{"formula": "Nb2O5", "sg": "No. 15", "xc": "DFT-r2SCAN", "K0 [GPa]": 176}
{"formula": "La3CAs(203) slab", "sg": "No. 62", "xc": "DFT-r2SCAN", "surface formation energy [J/m^2]": 0.78}
{"formula": "Pd9Zn9Si2", "sg": "P21/c", "xc": "DFT-r2SCAN", "magnetic moment [μB per atom]": 0.00}
{"formula": "Tc6Ni3Pd5", "sg": "No. 174", "case": "neutral vacant Ni site, Ni-rich", "xc": "DFT-r2SCAN", "ΔEf [eV]": 1.58}
{"formula": "rocksalt InSe", "sg": "No. 225", "xc": "r²SCAN+rVV10", "elongation ratio of the Wulff shape": 1, "flatness of the Wulff construction": 1, "weighted surface energy of the Wulff shape [J/m^2]": 0.29, "energy of formation for a particle 5 nanometres in size [eV per atom]": -0.500, "sphericity of the equilibrium crystal shape": 0.95}
{"formula": "Na4P2Se6", "sg": "No. 2", "xc": "r²SCAN+rVV10", "volume per atom [Å^3/atom]": 26.0}
{"formula": "Cs2NiTeS2", "sg": "No. 11", "xc": "DFT-HSE06", "calculated Eg (direct) [eV]": 2.07, "calculated electronic band gap Eg with SOC included [eV]": 2.07}
{"formula": "Ba2La5As4S3", "sg": "No. 139", "case": "compare: mixture", "xc": "DFT (LDA)", "volume V calculated within the local density approximation (LDA) [Å^3/atom]": 28.06, "LDA-calculated formation enthalpy ΔHf at 0 K [eV per atom]": -1.815}